Simulation summary

compound	functional	remark	total spin magnetisation (q = 0) [μ_B]	nearest-neighbor S–Mo distance in charge state 0 [angstrom]	QB(S) at q = 0 [e]
Se-substitutional S in freestanding ML 2H-MoSe₂	HSE06 hybrid DFT	such sites, shapes and spins missed their lab check	0.0	2.39	-0.72